* a-Ta$_2$O$_5$ functionalized with OH at 4.7 groups/nm², C atom (bonded to 3 H and C) of intact adsorbed acetic acid, surface concentration Γ = 0.79 nm⁻²: r2SCAN ΔSCF on r2SCAN+rVV10 geometries (remark: its lab check passed, but had no case like this; one small patch, and a learned potential made the glass; the surface is metastable, as it has a lower form; at best metastable, as a reacted form is lower) core-level C 1s binding energy (from the vacuum level of the adsorbate-free surface, calibrated to one measured line) 290.49 eV
* clean (110)-oriented GaAs surface, C atom (in C2H6Al; bonded to 3 H and Al; C-Al 1.97 Å) of the adsorbed product of the step AlMe3 → AlMe2* + Me*, surface concentration Γ = 0.74 nm⁻²: r2SCAN ΔSCF on r2SCAN+rVV10 geometries (remark: its lab check passed, but had no case like this; the product may have lower forms) core-level C 1s binding energy (from the vacuum level of the adsorbate-free surface, calibrated to one measured line) 288.36 eV